* Y4AsBiSb2 [Cmmm, no. 65], -3.6% isotropic strain within the (001) plane: HSE mean density of states in a window of roughly ±0.2 eV centred on EF 0.096 states/eV per atom, strain energy Es 32.64 meV/atom, half-trace of the in-plane stress tensor (compression negative) -5.390 GPa